Simulation summary

crystal	space group	system	theory	remark	result
BaPtSn3	I4mm	Ga substituting for Sn (8-fold site), 1 in 15	PBEsol	-	substitution energy E_sub 0.16 eV
vesignieite BaH2Cu3V2O10	C2/m	-	GAM	not the ground state	maximum site-projected spin moment 0.591 μB
Hf4AlGe7	C2	Si substitutional on Al, 1 in 4	PET-MAD-S 1.6 (machine-learned potential)	-	substitution energy E_sub 0.24 eV
SrH2S2	P-3m1	ultrathin sheet, 1 layer	rVV10	-	mh* (harmonic average over directions) 0.813 m_0
GeSi6	I41/amd	Ga substituting for Si (site 1 of 3), 4.17% Ga	r²SCAN	-	calculated max. energy gap near EF 0.453 eV; calculated HOMO-LUMO gap 0.000 eV
ordered Cs1.5Rb0.5KSb	P3m1	(11-20) surface, 15.4 Å film	PBEsol	-	avg. NN distance rNN 3.652 Å; vertical distance between the film's topmost and bottommost nuclei 14.07 Å; minimum interatomic distance 3.374 Å
Y2Al3Si2	C2/m	(100) surface, 9.9 Å film	r²SCAN	-	work function φ 3.67 eV
HfGeSe	P4/nmm	Cl substituting for Se, 1 in 16	PBEsol	doubtful	substitution energy E_sub 0.56 eV
RuIr2Cu2Al4	I-4m2	-	HSE06	-	D(E) averaged from about 0.2 eV below to about 0.2 eV above EF 0.567 states/eV per atom
PbSn2ZnS4	P1	Ga substitutional on Zn, 1 in 4	PET-OMat-S (machine-learned potential)	-	substitution energy E_sub 0.27 eV
MgLaPdSi2	I-4m2	-	PBEsol	-	D(E) averaged from about 0.2 eV below to about 0.2 eV above EF 0.250 states/eV per atom; Hill shear modulus 64.53 GPa; aggregate Young's modulus Y (VRH) 160.0 GPa; elastic tensor component C11 164.5 GPa; elastic tensor component C12 70.42 GPa; elastic tensor component C13 67.60 GPa
SrZn4Ge3	P4/mmm	Hf substitutional on Sr, 25% Hf	optB88-vdW	-	D(E) averaged from about 0.4 eV below to about 0.4 eV above EF 0.264 states/eV per atom
UMoC2	Pnma	(001) surface, 11.0 Å film	PET-OMat-S (machine-learned potential)	-	surface formation energy 2.71 J m-2
GaAlSSe2	Cc	(010) surface, 23.0 Å film	PET-OMAD-S (machine-learned potential)	-	surface formation energy 0.36 J m-2
Fe3Ga	I4/mmm	-	PBEsol	-	transverse sound velocity vt of the polycrystalline aggregate 2.911 km/s; elastic-constant Debye temperature TD 432.8 K
Ba2MgAu3Zn4	P-4m2	neutral Ba self-interstitial, 30-atom cell	r²SCAN	-	D(E) averaged from about 0.4 eV below to about 0.4 eV above EF 0.494 states/eV per atom